[r2SCAN+rVV10] PdIrTe4 in P2/m, no. 10: Pd 4d orbital occupancy per atom = 9.1, palladium 4d band centre (filled states only, Fermi level at zero) = -3.68 eV, Ir 5d orbital occupancy per atom = 8.1, iridium 5d band centre (filled states only, Fermi level at zero) = -2.88 eV, Te 5s orbital occupancy per atom = 1.9, tellurium 5s band centre (filled states only, Fermi level at zero) = -11.60 eV
[r2SCAN meta-GGA] YW3B4 in Pmm2, no. 25: 450 nm reflectance = 50 %, 550 nm reflectance = 56 %, 633 nm reflectance = 56 %, 650 nm reflectance = 55 %
[r2SCAN meta-GGA] Y2Cu3AgAl4 in P-4m2, no. 115: average volume of yttrium atoms by Bader partitioning = 16.3 Å³, average volume of copper atoms by Bader partitioning = 24.2 Å³, average volume of silver atoms by Bader partitioning = 25.4 Å³, average volume of aluminum atoms by Bader partitioning = 11.6 Å³
[r2SCAN shifted to the HSE06 gap] Sc2VO4(AsO4) in I-4m2, no. 119: n(0) = 2.02, ε_∞ = 4.10, RI at 589 nm = 2.07, long-wavelength refractive-index anisotropy = 0.155, refractive-index anisotropy at 589 nm = 0.167, reciprocal dispersive power = 31